Computed values

[HSE06] hafnon (hafnium silicate), H-Al pair (H(i)–Al(Si)), most stable configuration of each charge state (remark: the supercell may bias an open shell's anisotropy; not checked against measurements): transition level above the valence band top at a hydrostatic volume change of -1.5% (+1/0) = 0.261 eV, transition level above the valence band top at a hydrostatic volume change of +1.5% (+1/0) = 0.282 eV, transition level above the valence band top at -2% biaxial strain in the (001) plane (+1/0) = 0.253 eV, transition level above the valence band top at +2% biaxial strain in the (001) plane (+1/0) = 0.281 eV, transition level above the valence band top at -1% strain under uniaxial stress along [100] in the most favourable orientation (+1/0) = 0.238 eV, transition level above the valence band top at +1% strain under uniaxial stress along [100] in the most favourable orientation (+1/0) = 0.246 eV
[HSE06] zinc-blende ZnS (F-43m), Ag on Zn's site next to interstitial H, in its lowest form at each charge (remark: not checked against measurements): transition level above the valence band top at a hydrostatic volume change of -1.5% (+1/0) = 0.060 eV, transition level above the valence band top at a hydrostatic volume change of +1.5% (+1/0) = 0.085 eV, transition level above the valence band top at -2% biaxial strain in the (001) plane in the most favourable orientation (+1/0) = 0.045 eV, transition level above the valence band top at +2% biaxial strain in the (001) plane in the most favourable orientation (+1/0) = 0.047 eV, transition level above the valence band top at -1% strain under uniaxial stress along [110] in the most favourable orientation (+1/0) = 0.054 eV, transition level above the valence band top at +1% strain under uniaxial stress along [110] in the most favourable orientation (+1/0) = 0.077 eV
[HSE06] silicon-I, Zn-Al pair (Zn(Si)–Al(Si)), most stable configuration of each charge state: transition level above the valence band top at a hydrostatic volume change of -1.5% (0/-1) = 0.196 eV, transition level above the valence band top at a hydrostatic volume change of +1.5% (0/-1) = 0.213 eV, transition level above the valence band top at -2% biaxial strain in the (001) plane in the most favourable orientation (0/-1) = 0.160 eV, transition level above the valence band top at +2% biaxial strain in the (001) plane in the most favourable orientation (0/-1) = 0.094 eV, transition level above the valence band top at -1% strain under uniaxial stress along [110] in the most favourable orientation (0/-1) = 0.124 eV, transition level above the valence band top at +1% strain under uniaxial stress along [110] in the most favourable orientation (0/-1) = 0.196 eV
[HSE06] zinc-blende ZnSe (#216), vacancy-Li pair (V(Se)–Li(Zn)), most stable configuration of each charge state (remark: not checked against measurements): transition level above the valence band top at a hydrostatic volume change of -1.5% (+1/-1) = 1.725 eV, transition level above the valence band top at a hydrostatic volume change of +1.5% (+1/-1) = 1.935 eV, transition level above the valence band top at -2% biaxial strain in the (001) plane in the most favourable orientation (+1/-1) = 1.623 eV, transition level above the valence band top at +2% biaxial strain in the (001) plane in the most favourable orientation (+1/-1) = 1.837 eV, transition level above the valence band top at -1% strain under uniaxial stress along [110] in the most favourable orientation (+1/-1) = 1.741 eV, transition level above the valence band top at +1% strain under uniaxial stress along [110] in the most favourable orientation (+1/-1) = 1.837 eV
[HSE06] α-alumina, vacancy-Y pair (V(O)–Y(Al)), most stable configuration of each charge state (remark: the supercell may bias an open shell's anisotropy; not checked against measurements): transition level above the valence band top at a hydrostatic volume change of -1.5% (+2/+1) = 3.301 eV, transition level above the valence band top at a hydrostatic volume change of +1.5% (+2/+1) = 3.436 eV, transition level above the valence band top at -2% biaxial strain in the (001) plane (+2/+1) = 3.582 eV, transition level above the valence band top at +2% biaxial strain in the (001) plane (+2/+1) = 3.078 eV, transition level above the valence band top at -1% strain under uniaxial stress along [100] in the most favourable orientation (+2/+1) = 3.399 eV, transition level above the valence band top at +1% strain under uniaxial stress along [100] in the most favourable orientation (+2/+1) = 3.319 eV
[HSE06] 4H-silicon carbide (#186), Si-F pair (Si(C)–F(C)), most stable configuration of each charge state (remark: not checked against measurements): transition level above the valence band top at a hydrostatic volume change of -1.5% (+3/+1) = 0.464 eV, transition level above the valence band top at a hydrostatic volume change of +1.5% (+3/+1) = 0.514 eV, transition level above the valence band top at -2% biaxial strain in the (001) plane (+3/+1) = 0.299 eV, transition level above the valence band top at +2% biaxial strain in the (001) plane (+3/+1) = 0.485 eV, transition level above the valence band top at -1% strain under uniaxial stress along [100] in the most favourable orientation (+3/+1) = 0.350 eV, transition level above the valence band top at +1% strain under uniaxial stress along [100] in the most favourable orientation (+3/+1) = 0.448 eV
[HSE06] cubic gallium phosphide, Mo substitutional on Ga (Mo(Ga)), most stable configuration of each charge state (remark: not checked against measurements): transition level above the valence band top at a hydrostatic volume change of -1.5% (+1/0) = 0.915 eV, transition level above the valence band top at a hydrostatic volume change of +1.5% (+1/0) = 0.951 eV, transition level above the valence band top at -2% biaxial strain in the (001) plane in the most favourable orientation (+1/0) = 0.792 eV, transition level above the valence band top at +2% biaxial strain in the (001) plane in the most favourable orientation (+1/0) = 0.802 eV, transition level above the valence band top at -1% strain under uniaxial stress along [110] in the most favourable orientation (+1/0) = 0.859 eV, transition level above the valence band top at +1% strain under uniaxial stress along [110] in the most favourable orientation (+1/0) = 0.902 eV
[HSE06] wurtzite GaN (P63mc), Cd on Ga's site next to Fe on Ga's site, in its lowest form at each charge (remark: its two charges lie on unlike sites or axes; not checked against measurements): transition level above the valence band top at a hydrostatic volume change of -1.5% (0/-1) = 0.828 eV, transition level above the valence band top at a hydrostatic volume change of +1.5% (0/-1) = 0.779 eV, transition level above the valence band top at -2% biaxial strain in the (001) plane (0/-1) = 0.880 eV, transition level above the valence band top at +2% biaxial strain in the (001) plane (0/-1) = 0.602 eV, transition level above the valence band top at -1% strain under uniaxial stress along [100] in the most favourable orientation (0/-1) = 0.815 eV, transition level above the valence band top at +1% strain under uniaxial stress along [100] in the most favourable orientation (0/-1) = 0.775 eV
[HSE06] zinc-blende GaAs (F-43m), Pd on Ga's site, in its lowest form at each charge (remark: the spin is unsure): transition level above the valence band top at a hydrostatic volume change of -1.5% (+1/0) = 0.059 eV, transition level above the valence band top at a hydrostatic volume change of +1.5% (+1/0) = 0.056 eV, transition level above the valence band top at -2% biaxial strain in the (001) plane in the most favourable orientation (+1/0) = 0.052 eV, transition level above the valence band top at +2% biaxial strain in the (001) plane in the most favourable orientation (+1/0) = 0.037 eV, transition level above the valence band top at -1% strain under uniaxial stress along [110] in the most favourable orientation (+1/0) = 0.048 eV, transition level above the valence band top at +1% strain under uniaxial stress along [110] in the most favourable orientation (+1/0) = 0.053 eV